Calculated properties

Within r2SCAN, a Ga atom (neighbours O at 1.82, 1.84 and 1.88 Å; nearest metal Ga at 2.85 Å; 1.9 Å from the defect) with the most spin in its sphere at an O vacancy (charge +1; the missing O was bonded to 3 Ga; nearest metals Ga at 1.7 Å, Ga at 1.9 Å, Ga at 2.2 Å, Ga at 3.4 Å and Ga at 3.5 Å) in amorphous In-Ga-Zn-O (In:Ga:Zn = 1:3:2) (remark: not checked against measurements; a learned potential made the glass; this method's Ga and In couplings were 30 to 70% too small in two measured radicals; the isotropic part lacks core polarization; this form is never the stable one in HSE06) is found to have a ⁶⁹Ga isotropic HFC constant of 1467 MHz, a ⁶⁹Ga principal HFCC (smallest in magnitude) of 1400 MHz, a gallium-69 principal hyperfine parameter A of intermediate magnitude of 1404 MHz and a ⁶⁹Ga HFC tensor principal value of greatest magnitude of 1598 MHz.
Within HSE06 on r2SCAN geometries, a Ga atom (neighbours O at 1.79, 1.84 and 1.87 Å; nearest metal Ga at 2.62 Å; 2.55 Å from the defect) with the most spin in its sphere at an O vacancy (charge +1; the missing O was bonded to 1 Ga and 3 Zn; nearest metals Zn at 2.1 Å, Zn at 2.2 Å, Zn at 2.5 Å, Ga at 2.5 Å and Ga at 3.1 Å) in amorphous In-Ga-Zn-O (In:Ga:Zn = 1:3:6) (remark: not checked against measurements; a learned potential made the glass; this method's Ga and In couplings were 30 to 70% too small in two measured radicals; the isotropic part lacks core polarization; this form is never the stable one in HSE06) is found to have a ⁶⁹Ga isotropic HFC constant of 1034 MHz, a ⁶⁹Ga principal HFCC (smallest in magnitude) of 956 MHz, a gallium-69 principal hyperfine parameter A of intermediate magnitude of 962 MHz and a ⁶⁹Ga HFC tensor principal value of greatest magnitude of 1183 MHz.
Within HSE06 on r2SCAN geometries, a Ga atom (neighbours O at 1.81, 1.85, 1.91 and 1.94 Å; nearest metal Ga at 2.87 Å; 3.19 Å from the defect) at interstitial H (charge 0; as H on metal; nearest metals Zn at 1.8 Å, Zn at 1.9 Å, Ga at 2.5 Å, Ga at 3.2 Å and Zn at 3.5 Å) in amorphous Ga-Zn oxide (Ga:Zn = 1:1) (remark: a learned potential made the glass; the structure isn't a minimum in HSE06; this method's Ga and In couplings were 30 to 70% too small in two measured radicals; the isotropic part lacks core polarization; this form is never the stable one in HSE06) is found to have a ⁶⁹Ga isotropic HFC constant of -24.6 MHz, a ⁶⁹Ga principal HFCC (smallest in magnitude) of -23.5 MHz, a gallium-69 principal hyperfine parameter A of intermediate magnitude of -24.9 MHz and a ⁶⁹Ga HFC tensor principal value of greatest magnitude of -25.4 MHz.
Within HSE06 on r2SCAN geometries, a Ga atom (neighbours O at 1.80, 1.85 and 1.87 Å; nearest metal Ga at 2.74 Å; 1.58 Å from the defect) at an O vacancy (charge +1; the missing O was bonded to 3 Ga and 1 Zn; nearest metals Ga at 1.6 Å, Ga at 1.9 Å, Zn at 2.6 Å, Ga at 2.8 Å and Ga at 3.6 Å) in a-Ga-Zn-O (cation ratio Ga:Zn = 5:1) (remark: not checked against measurements; a learned potential made the glass; this method's Ga and In couplings were 30 to 70% too small in two measured radicals; the isotropic part lacks core polarization; this form is never the stable one in HSE06) is found to have a ⁶⁹Ga isotropic HFC constant of 664 MHz, a ⁶⁹Ga principal HFCC (smallest in magnitude) of 605 MHz, a gallium-69 principal hyperfine parameter A of intermediate magnitude of 613 MHz and a ⁶⁹Ga HFC tensor principal value of greatest magnitude of 774 MHz.
Within r2SCAN, a Ga atom (neighbours O at 1.86, 1.89, 1.89, 1.98 and 2.18 Å; nearest metal Zn at 2.91 Å; 4.01 Å from the defect) at interstitial H (charge 0; as H on metal; nearest metals Zn at 1.7 Å, Ga at 2.4 Å, In at 2.7 Å, Zn at 2.8 Å and Ga at 2.9 Å) in amorphous InGaZnO4 (remark: a learned potential made the glass; the structure isn't a minimum in HSE06; this method's Ga and In couplings were 30 to 70% too small in two measured radicals; the isotropic part lacks core polarization; this form is never the stable one in HSE06) is found to have a ⁶⁹Ga isotropic HFC constant of -27.9 MHz, a ⁶⁹Ga principal HFCC (smallest in magnitude) of -25.1 MHz, a gallium-69 principal hyperfine parameter A of intermediate magnitude of -29.1 MHz and a ⁶⁹Ga HFC tensor principal value of greatest magnitude of -29.6 MHz.
Within LAK on r2SCAN geometries, a Ga atom (neighbours O at 1.82, 1.86 and 1.95 Å; H at 1.58 Å; nearest metal Ga at 2.91 Å; 1.58 Å from the defect) at an O vacancy holding one H (charge 0; as H on metal; the missing O was bonded to 2 Ga; nearest metals Ga at 1.6 Å, Ga at 1.9 Å, Ga at 2.6 Å, In at 3.2 Å and Ga at 3.5 Å) in amorphous In-Ga oxide (In:Ga = 1:2) (remark: not checked against measurements; a learned potential made the glass; it may ionize in a larger cell; the isotropic part lacks core polarization; this form is never the stable one in HSE06) is found to have a ⁶⁹Ga isotropic HFC constant of -204 MHz, a ⁶⁹Ga principal HFCC (smallest in magnitude) of -178 MHz, a gallium-69 principal hyperfine parameter A of intermediate magnitude of -215 MHz and a ⁶⁹Ga HFC tensor principal value of greatest magnitude of -219 MHz.
Within HSE06 on r2SCAN geometries, a Ga atom (neighbours O at 1.81, 1.84, 1.85 and 1.91 Å; nearest metal Ga at 3.05 Å; 2.23 Å from the defect) at an O vacancy (charge +1; the missing O was bonded to 3 Ga; nearest metals Ga at 1.9 Å, Ga at 2.2 Å, Ga at 2.6 Å, Ga at 2.7 Å and Ga at 2.9 Å) in a-Ga₂O₃ (remark: not checked against measurements; a learned potential made the glass; this method's Ga and In couplings were 30 to 70% too small in two measured radicals; the isotropic part lacks core polarization; this form is never the stable one in HSE06) is found to have a ⁶⁹Ga isotropic HFC constant of 39.3 MHz, a ⁶⁹Ga principal HFCC (smallest in magnitude) of 36.7 MHz, a gallium-69 principal hyperfine parameter A of intermediate magnitude of 36.9 MHz and a ⁶⁹Ga HFC tensor principal value of greatest magnitude of 44.1 MHz.
A Ga atom (neighbours O at 1.82, 1.85, 1.89 and 1.96 Å; nearest metal Zn at 2.87 Å; 1.78 Å from the defect) at an O vacancy (charge +1; the missing O was bonded to 3 Ga; nearest metals Ga at 1.6 Å, Ga at 1.8 Å, Ga at 1.9 Å, Ga at 3.3 Å and Zn at 3.5 Å) in a-Ga-Zn-O (cation ratio Ga:Zn = 2:1) was studied in LAK on r2SCAN geometries (remark: not checked against measurements; a learned potential made the glass; it may ionize in a larger cell; the isotropic part lacks core polarization; this form is never the stable one in HSE06), where its ⁶⁹Ga isotropic HFC constant equals 138 MHz, its ⁶⁹Ga principal HFCC (smallest in magnitude) equals 134 MHz, its gallium-69 principal hyperfine parameter A of intermediate magnitude equals 135 MHz and its ⁶⁹Ga HFC tensor principal value of greatest magnitude equals 145 MHz.
Within LAK on r2SCAN geometries, a Ga atom (neighbours O at 1.81, 1.81 and 1.86 Å; nearest metal In at 2.83 Å; 3.08 Å from the defect) at an O vacancy holding one H (charge 0; as H on metal; the missing O was bonded to 3 Ga; nearest metals Ga at 1.8 Å, Ga at 2.0 Å, Ga at 2.3 Å, In at 2.9 Å and Zn at 3.1 Å) in amorphous In-Ga-Zn oxide (In:Ga:Zn = 1:4:1) (remark: not checked against measurements; a learned potential made the glass; the structure isn't a minimum in HSE06; the isotropic part lacks core polarization; this form is never the stable one in HSE06) is found to have a ⁶⁹Ga isotropic HFC constant of 233 MHz, a ⁶⁹Ga principal HFCC (smallest in magnitude) of 195 MHz, a gallium-69 principal hyperfine parameter A of intermediate magnitude of 198 MHz and a ⁶⁹Ga HFC tensor principal value of greatest magnitude of 305 MHz.
Within HSE06 on r2SCAN geometries, a Ga atom (neighbours O at 1.86, 1.89 and 1.94 Å; nearest metal In at 2.99 Å; 2.01 Å from the defect) with the most spin in its sphere at an O vacancy holding one H (charge 0; as H on metal; the missing O was bonded to 1 In and 2 Ga; nearest metals Ga at 1.8 Å, Ga at 2.0 Å, In at 2.1 Å, Ga at 3.6 Å and Ga at 3.6 Å) in amorphous In-Ga oxide (In:Ga = 1:5) (remark: not checked against measurements; a learned potential made the glass; it may ionize in a larger cell; this method's Ga and In couplings were 30 to 70% too small in two measured radicals; the isotropic part lacks core polarization; this form is never the stable one in HSE06) is found to have a ⁶⁹Ga isotropic HFC constant of 4004 MHz, a ⁶⁹Ga principal HFCC (smallest in magnitude) of 3927 MHz, a gallium-69 principal hyperfine parameter A of intermediate magnitude of 3931 MHz and a ⁶⁹Ga HFC tensor principal value of greatest magnitude of 4154 MHz.
A Ga atom (neighbours O at 1.84, 1.86, 1.86 and 1.87 Å; nearest metal Zn at 3.00 Å; 4.69 Å from the defect) at an O vacancy (charge +1; the missing O was bonded to 1 Ga and 2 Zn; nearest metals Zn at 1.5 Å, Zn at 1.8 Å, Ga at 2.9 Å, Zn at 3.0 Å and Zn at 3.5 Å) in a-Ga-Zn-O (cation ratio Ga:Zn = 1:5) was studied in LAK on r2SCAN geometries (remark: not checked against measurements; a learned potential made the glass; it may ionize in a larger cell; the isotropic part lacks core polarization; this form is never the stable one in HSE06), where its ⁶⁹Ga isotropic HFC constant equals 167 MHz, its ⁶⁹Ga principal HFCC (smallest in magnitude) equals 161 MHz, its gallium-69 principal hyperfine parameter A of intermediate magnitude equals 161 MHz and its ⁶⁹Ga HFC tensor principal value of greatest magnitude equals 180 MHz.
A Ga atom (neighbours O at 1.80, 1.87, 1.87 and 1.89 Å; nearest metal Ga at 3.11 Å; 4.17 Å from the defect) at an O vacancy (charge +1; the missing O was bonded to 2 In, 1 Ga and 1 Zn; nearest metals In at 1.9 Å, Zn at 2.2 Å, In at 2.4 Å, Ga at 2.6 Å and Ga at 3.7 Å) in amorphous In-Ga-Zn oxide (In:Ga:Zn = 2:3:1) was studied in r2SCAN (remark: not checked against measurements; a learned potential made the glass; it may ionize in a larger cell; this method's Ga and In couplings were 30 to 70% too small in two measured radicals; the isotropic part lacks core polarization; this form is never the stable one in HSE06), where its ⁶⁹Ga isotropic HFC constant equals 89.1 MHz, its ⁶⁹Ga principal HFCC (smallest in magnitude) equals 86.1 MHz, its gallium-69 principal hyperfine parameter A of intermediate magnitude equals 86.6 MHz and its ⁶⁹Ga HFC tensor principal value of greatest magnitude equals 94.5 MHz.
A Ga atom (neighbours O at 1.84, 1.86 and 1.86 Å; nearest metal Zn at 3.02 Å; 1.82 Å from the defect) with the most spin in its sphere at an O vacancy (charge +1; the missing O was bonded to 1 In, 1 Ga and 2 Zn; nearest metals Ga at 1.8 Å, Zn at 2.2 Å, Zn at 2.3 Å, In at 2.5 Å and Zn at 3.5 Å) in amorphous In-Ga-Zn-O (In:Ga:Zn = 2:1:3) was studied in LAK on r2SCAN geometries (remark: not checked against measurements; a learned potential made the glass; the isotropic part lacks core polarization; this form is never the stable one in HSE06), where its ⁶⁹Ga isotropic HFC constant equals 1477 MHz, its ⁶⁹Ga principal HFCC (smallest in magnitude) equals 1409 MHz, its gallium-69 principal hyperfine parameter A of intermediate magnitude equals 1412 MHz and its ⁶⁹Ga HFC tensor principal value of greatest magnitude equals 1609 MHz.
Within HSE06 on r2SCAN geometries, a Ga atom (neighbours O at 1.89, 1.90 and 1.93 Å; nearest metal Ga at 2.88 Å; 1.68 Å from the defect) with the most spin in its sphere at an O vacancy (charge +1; the missing O was bonded to 2 Ga and 1 Zn; nearest metals Ga at 1.7 Å, Zn at 2.0 Å, Ga at 2.6 Å, Zn at 3.4 Å and Ga at 3.5 Å) in amorphous In-Ga-Zn-O (In:Ga:Zn = 1:2:1) (remark: not checked against measurements; a learned potential made the glass; this method's Ga and In couplings were 30 to 70% too small in two measured radicals; the isotropic part lacks core polarization; this form is never the stable one in HSE06) is found to have a ⁶⁹Ga isotropic HFC constant of 3454 MHz, a ⁶⁹Ga principal HFCC (smallest in magnitude) of 3372 MHz, a gallium-69 principal hyperfine parameter A of intermediate magnitude of 3372 MHz and a ⁶⁹Ga HFC tensor principal value of greatest magnitude of 3619 MHz.
Within HSE06 on r2SCAN geometries, a Ga atom (neighbours O at 1.88, 1.91 and 1.94 Å; nearest metal In at 2.99 Å; 1.81 Å from the defect) with the most spin in its sphere at an O vacancy holding one H (charge 0; as H on metal; the missing O was bonded to 3 In and 1 Ga; nearest metals Ga at 1.8 Å, In at 2.4 Å, In at 2.5 Å, In at 2.6 Å and Ga at 3.4 Å) in amorphous In-Ga-Zn-O (In:Ga:Zn = 2:1:2) (remark: not checked against measurements; a learned potential made the glass; it may ionize in a larger cell; this method's Ga and In couplings were 30 to 70% too small in two measured radicals; the isotropic part lacks core polarization; this form is never the stable one in HSE06) is found to have a ⁶⁹Ga isotropic HFC constant of 3689 MHz, a ⁶⁹Ga principal HFCC (smallest in magnitude) of 3608 MHz, a gallium-69 principal hyperfine parameter A of intermediate magnitude of 3609 MHz and a ⁶⁹Ga HFC tensor principal value of greatest magnitude of 3850 MHz.
Within LAK on r2SCAN geometries, a Ga atom (neighbours O at 1.82, 1.83, 1.85 and 1.88 Å; nearest metal Ga at 3.11 Å; 4.9 Å from the defect) at an O vacancy (charge +1; the missing O was bonded to 1 In, 1 Ga and 2 Zn; nearest metals Zn at 2.2 Å, Ga at 2.3 Å, In at 2.5 Å, Zn at 2.7 Å and Zn at 2.9 Å) in amorphous In-Ga-Zn-O (In:Ga:Zn = 1:1:2) (remark: not checked against measurements; a learned potential made the glass; the isotropic part lacks core polarization; this form is never the stable one in HSE06) is found to have a ⁶⁹Ga isotropic HFC constant of 40.1 MHz, a ⁶⁹Ga principal HFCC (smallest in magnitude) of 38.1 MHz, a gallium-69 principal hyperfine parameter A of intermediate magnitude of 38.3 MHz and a ⁶⁹Ga HFC tensor principal value of greatest magnitude of 43.9 MHz.